Computed values

Nd-substituted SrHfO3 perovskite (2 Nd replacing Sr, 1 Sr vacancy, 8-f.u. cell), configuration: lowest-energy found, stress: none, space group: Pm, axes: pseudocubic (a ≤ b ≤ c) by DFT-LDA (remark: not checked against measurements; includes local shifts around the defects) -> mean polar displacement of Hf along a 0.026 Å, mean polar displacement of Hf along b 0.000 Å, mean polar displacement of Hf along c 0.028 Å, ionic polarization from formal charges 9.6 μC/cm²